First-principles data

GdSnTe (gadolinium tin telluride) in P4/nmm, no. 129 by r2SCAN, with independent particles => k (film, λ = 193 nm) 2.18, n_film(193 nm) 1.41
pyrite-type CuSe₂ by r2SCAN, with independent particles => k (film, λ = 193 nm) 2.15, n_film(193 nm) 2.43
intermetallic PrNi₂Sn₂ in I4/mmm, no. 139 by r2SCAN, with independent particles => k (film, λ = 193 nm) 2.42, n_film(193 nm) 1.48, absorber thickness for OD = 3 at λ = 193 nm 45 nm
Ga₂SiSe in I-42d, no. 122 by r2SCAN with the gap of HSE06, with independent particles => k (film, λ = 193 nm) 2.70, n_film(193 nm) 1.61
CaPr2Sn2 in P4/mbm by r2SCAN, with independent particles => k (film, λ = 193 nm) 2.04, n_film(193 nm) 0.97, absorber thickness for OD = 3 at λ = 193 nm 55 nm
Y6As5 in C2/m by r2SCAN, with independent particles => k (film, λ = 193 nm) 1.98, n_film(193 nm) 1.73
chalcopyrite CdSnSb₂ by r2SCAN+rVV10, with independent particles => k (film, λ = 193 nm) 2.06, n_film(193 nm) 0.84, absorber thickness for OD = 3 at λ = 193 nm 55 nm
Mo₄N₃ (molybdenum nitride) in I4/mmm, no. 139 by r2SCAN, with independent particles => k (film, λ = 193 nm) 1.86, n_film(193 nm) 1.65
Y2MnCo2 in Immm by r2SCAN, with independent particles => k (film, λ = 193 nm) 1.75, n_film(193 nm) 1.08, absorber thickness for OD = 3 at λ = 193 nm 64 nm
HfCu2Al5 in I4/mmm by r2SCAN, with independent particles => k (film, λ = 193 nm) 2.42, n_film(193 nm) 0.90, absorber thickness for OD = 3 at λ = 193 nm 47 nm
BaV₄O₉ (barium vanadium oxide) in P2/c, no. 13 by r2SCAN+U with the gap of HSE06, with independent particles => k (film, λ = 193 nm) 0.89, n_film(193 nm) 2.57
intermetallic GdCo₂ in Fd-3m, no. 227 by r2SCAN, with independent particles => k (film, λ = 193 nm) 1.98, n_film(193 nm) 1.25, absorber thickness for OD = 3 at λ = 193 nm 56 nm